DFT results

| Crystal | Symmetry | System | Method | Result | observed |
|---|---|---|---|---|---|
| MgCd2O3 | Cmc2_1, orthorhombic | (010) surface | r2SCAN | surface energy 1.09 J/m² | - |
| wadeite-type Rb2HfSi3O9 | - | - | HSE06 | computed band gap 6.57 eV | - |
| Pb4SnTe5 | R-3m, rhombohedral | - | HSE06 | computed least direct gap 0.92 eV | Pb0.8Sn0.2Te (alloy, Fm-3m): band gap 0.21 eV (300 K, p-type, electrolyte contact, near-surface region, capacitance-voltage extrapolation) |
| Ba2CdAs2 | Cmc2_1, orthorhombic | - | r2SCAN | bulk modulus 38 GPa | - |